Calculated properties

Within DFT (r2SCAN), BrFeInP [P4mm] is found to have a density of states within about 0.2 eV of the Fermi energy of 0.433 states/eV per atom, an average band velocity magnitude at E_F of 3.341 10⁵ m/s, an electron spin polarization in an energy window around E_F of -14.15 % and a maximum spin magnetic moment on a single atom of 2.530 μB. SSb4Se2Te3 [Cm] (+3% biaxial strain in the (010) plane) was studied in DFT (PBEsol) (remark: doubtful: the average over energy may be far from the value at the Fermi level itself, and can even change the other way), where its density of states within about 0.2 eV of the Fermi energy equals 0.158 states/eV per atom.